{"compound": "Ti5Si3", "space_group": "P63/mcm", "system": "Cr migration by the vacancy mechanism, on Ti's site, paired with a vacancy of Ti", "method": "PBEsol on r²SCAN geometries", "magnetic moment of Cr at the transition state [μB]": 2.32}